First-principles data

## bcc V
TASK results
remark: not checked against measurements
ρλ at constant λ: 3.58 ×10⁻¹⁶ Ω m²

## alpha-V3S, structure optimized with r2SCAN
PBEsol results
resistivity–mean free path product for transport along a, constant-λ approximation: 24.4 ×10⁻¹⁶ Ω m²
product of bulk resistivity and electron mean free path for current along c, with constant mean free path: 16.6 ×10⁻¹⁶ Ω m²
ρλ product (constant mean free path, from the direction-averaged conductivity): 21.1 ×10⁻¹⁶ Ω m²

## YGa2 in P6/mmm, structure optimized with r2SCAN
LAK results
remark: the lattice has imaginary phonons at 295 K in one or more functionals
resistivity–mean free path product for transport along a, constant-λ approximation: 14.2 ×10⁻¹⁶ Ω m²
product of bulk resistivity and electron mean free path for current along c, with constant mean free path: 17.8 ×10⁻¹⁶ Ω m²
ρλ product (constant mean free path, from the direction-averaged conductivity): 15.2 ×10⁻¹⁶ Ω m²

## Zr5Sn3Se in P63/mcm, structure optimized with r2SCAN
LAK results
resistivity–mean free path product for transport along a, constant-λ approximation: 48.3 ×10⁻¹⁶ Ω m²
product of bulk resistivity and electron mean free path for current along c, with constant mean free path: 22.6 ×10⁻¹⁶ Ω m²
ρλ product (constant mean free path, from the direction-averaged conductivity): 35.0 ×10⁻¹⁶ Ω m²

## Mg3Cd in P63/mmc, r2SCAN structure
r2SCAN results
resistivity–mean free path product for transport along a, constant-λ approximation: 13.7 ×10⁻¹⁶ Ω m²
product of bulk resistivity and electron mean free path for current along c, with constant mean free path: 15.2 ×10⁻¹⁶ Ω m²
ρλ product (constant mean free path, from the direction-averaged conductivity): 14.2 ×10⁻¹⁶ Ω m²

## Zr5Sb3P in P63/mcm, r2SCAN structure
r2SCAN results
resistivity–mean free path product for transport along a, constant-λ approximation: 23.7 ×10⁻¹⁶ Ω m²
product of bulk resistivity and electron mean free path for current along c, with constant mean free path: 14.2 ×10⁻¹⁶ Ω m²
ρλ product (constant mean free path, from the direction-averaged conductivity): 19.4 ×10⁻¹⁶ Ω m²

## Sc3Ni4Ge4 in Immm, crystal structure from r²SCAN, cell edges a, b, c in order of increasing length
r2SCAN results
resistivity–mean free path product for transport along a, constant-λ approximation: 17.3 ×10⁻¹⁶ Ω m²
ρ₀λ product along b (constant mean free path approximation): 32.8 ×10⁻¹⁶ Ω m²
product of bulk resistivity and electron mean free path for current along c, with constant mean free path: 23.4 ×10⁻¹⁶ Ω m²
ρλ product (constant mean free path, from the direction-averaged conductivity): 22.9 ×10⁻¹⁶ Ω m²

## HfPtAl in P-62c, r2SCAN structure
r2SCAN + SOC results
resistivity–mean free path product for transport along a, constant-λ approximation: 62.5 ×10⁻¹⁶ Ω m²
product of bulk resistivity and electron mean free path for current along c, with constant mean free path: 21.0 ×10⁻¹⁶ Ω m²
ρλ product (constant mean free path, from the direction-averaged conductivity): 37.7 ×10⁻¹⁶ Ω m²